Simulation summary

1. ordered RuSe1.5S0.5(01-12) surface (space group R-3): r2SCAN+rVV10 (remark: may be polar) surface formation energy 1.6 J/m^2
2. Si1 W1(21-31) surface (space group P-6m2): r2SCAN surface formation energy 2.4 J/m^2
3. ordered Sr0.25Ca0.75Cl2(111) surface (space group Pm-3m): r2SCAN surface formation energy 0.2 J/m^2
4. Ga2 Ni1 O4(121) surface (space group Imma): r2SCAN+U (remark: may be polar) surface formation energy 1.7 J/m^2
5. Cs1 F3 Pb1(001) surface (space group P4mm): r2SCAN+rVV10 surface formation energy 0.2 J/m^2
6. BaFe3PtSb12 (space group R-3), (11-20) surface, no spin: r2SCAN (remark: may be polar) surface formation energy 1.0 J/m^2
7. Al3 Au1 Cs4 Fe3 H18(1-40) surface (space group P-1), NM calculation: r2SCAN+rVV10 surface formation energy 0.2 J/m^2
8. Os3 Sc2 Si1(10-11) surface (space group P63/mmc): r2SCAN surface formation energy 2.1 J/m^2
9. Ca2 N1 Nd2 O3(01-18) surface (space group R-3m): r2SCAN surface formation energy 0.9 J/m^2
10. ordered In0.25Al0.75P(102) surface (space group I-42m): r2SCAN surface formation energy 0.9 J/m^2
11. Bi1 In1 Pb2(110) surface (space group I4/mmm): r2SCAN surface formation energy 0.3 J/m^2
12. Hf1 N4 O8 Ta4 Ti1(100) surface (space group P21): r2SCAN surface formation energy 1.5 J/m^2
13. Ag1 Cd1 Cs1 Se1 Te1(100) surface (space group Pnma): r2SCAN+rVV10 surface formation energy 0.4 J/m^2
14. Cd2 Cs1 In1 Te4(10-11) surface (space group P3121): r2SCAN surface formation energy 0.2 J/m^2
15. SiC2 (space group P42/mmc), (201) surface: r2SCAN surface formation energy 1.5 J/m^2
16. B2 Re1 Y1(101) surface (space group Pnma): r2SCAN surface formation energy 2.3 J/m^2
17. C15 KBi2(110) surface: r2SCAN surface formation energy 0.3 J/m^2
18. orthorhombic CaVO3(100) surface (space group Pnma): r2SCAN surface formation energy 1.1 J/m^2
19. La5Ge3N (space group P63/mcm), (0001) surface: r2SCAN surface formation energy 0.9 J/m^2
20. Ge1 Hf3 O8(112) surface (space group I-42m): r2SCAN surface formation energy 1.5 J/m^2
21. Cs2 Mg1 Sn1 Te4(110) surface (space group I-42m): r2SCAN+rVV10 surface formation energy 0.3 J/m^2
22. Mo2P (space group P-62m), (10-10) surface: r2SCAN surface formation energy 1.7 J/m^2
23. Ge1 N1 Na1(11-20) surface (space group R3m): r2SCAN+rVV10 surface formation energy 1.0 J/m^2
24. Bi4CuGeIr7Te3Se8 (space group R3), (01-12) surface: r2SCAN surface formation energy 0.8 J/m^2
25. Na12Sr2Ca(CN2)9 (space group P-3m1), (01-12) surface: r2SCAN surface formation energy 0.7 J/m^2
26. I1 Na1(21-30) surface (space group P63/mmc): r2SCAN surface formation energy 0.1 J/m^2
27. Cu1 S2(001) surface (space group Pnnm): r2SCAN+rVV10 surface formation energy 0.6 J/m^2
28. Bi4 La2 Sb2 Sc3 Th1(131) surface (space group C2/m): r2SCAN surface formation energy 0.5 J/m^2
29. Hg1 O6 Sr2 Ta1(-112) surface (space group P-1): r2SCAN+D3 surface formation energy 1.0 J/m^2
30. Ir1 O6 V2(210) surface (space group P42/mnm): r2SCAN surface formation energy 1.1 J/m^2
31. ScGaO3 (space group R-3), (0001) surface: r2SCAN surface formation energy 1.2 J/m^2
32. Al1 Be2 Pt1(100) surface (space group Fm-3m), another termination: r2SCAN surface formation energy 1.6 J/m^2